With DD-RSH-CAM, we obtain for interstitial Cr in sellaite (MgF2) (remark: this charge state isn't settled) a nearest-neighbour Cr–F distance, charge state +6 of 1.78 angstrom, a nearest-neighbour Cr–F distance, charge state +3 of 1.84 angstrom, a nearest-neighbour Cr–F distance, charge state +2 of 1.89 angstrom, a nearest-neighbour Cr–F distance, charge state +1 of 2.01 angstrom, a nearest-neighbour Cr–F distance, charge state 0 of 1.87 angstrom and a nearest-neighbour Cr–F distance, charge state -1 of 2.11 angstrom.